Simulation summary

At the r2SCAN+rVV10 level, a Cs₃(SH)S(011) slab in #14 shows an E_vac − E_VBM of 2.8 eV.

At the DFT (r2SCAN) level, a ZnSc₄N₃(10-11) slab in #194 shows a surface energy per unit area of 1.5 J m⁻².

According to r2SCAN+rVV10, BiI3-type vanadium(III) bromide has an exfoliation energy of 13.3 meV/Å^2.

According to DFT (r2SCAN), a La₂MgRh₄Ge₃(111) slab in #115 has a surface energy per unit area of 1.3 J m⁻².

At the hybrid DFT (HSE06) level, YAsTe in Pnma shows a computed smallest valence-to-conduction band separation at the same k-point of 0.59 eV and a computed E_gap with SO coupling of 0.52 eV.

According to DFT (r2SCAN), Pb₅Ta₃O₁₂F in #176 has an atomic volume of 17 Å³/atom.

At the r2SCAN+rVV10 level, CuHg2AlTe4 in I-4 shows a volumetric mass density of 6.80 g/cm³, a decomposition energy ΔE_d (compound minus competing phases) of -5 meV/atom and an atomisation energy per atom of 2.69 eV/atom.

According to DFT (r2SCAN), a PrPd₂Si₂(112) slab in #139 has a work function Φ of 4.0 eV.

According to DFT (r2SCAN), a Cr₃Ni₁₂Zn(100) slab in #123 has a surface energy per unit area of 2.4 J m⁻².

At the DFT (r2SCAN) level, Ta3S4 in P63/m shows a shear modulus of elasticity of 57 GPa and a Young's modulus of 143 GPa.

According to DFT (r2SCAN), Sr₂Pt₇Al₁₂ in #174 has an atomic volume of 17 Å³/atom.

According to the study of doping limits (r2SCAN+rVV10, against HSE06's band edges), PbBi₂Se₄ in #166 has an n-type Fermi-level limit below E_C of 0.02 eV and a p-type pinning level E_pin − E_VBM of 0.24 eV.

At the BEEF-vdW level, a Hᵢ center in LaMg₁₁Hg in #12 shows a binding energy (BE) of one additional H atom of 0.04 eV, a ΔV_rel(H_i) of 1.9 Å³ and a difference in total cell magnetic moment (with minus without one interstitial H atom) of 0.00 Bohr magnetons.

According to DFT (r2SCAN), a neutral V_O center in GdNiO₃ (gadolinium nickelate) in #62 has a M_tot(with vacancy) − M_tot(pristine) of 2 Bohr magnetons.

According to DFT (r2SCAN), the (103) surface of Cu3Au2 in I4/mmm has a surface energy per unit area of 1.3 J m⁻². Measurements on Cu0.6Au0.4 (alloy) find a mean surface energy of 0.93 J/m² (1123 K).

According to DFT (r2SCAN), ErV₃O₉ in #15 has a volumetric mass density of 3.30 g/cm³ and a decomposition energy ΔE_d (compound minus competing phases) of 32 meV/atom.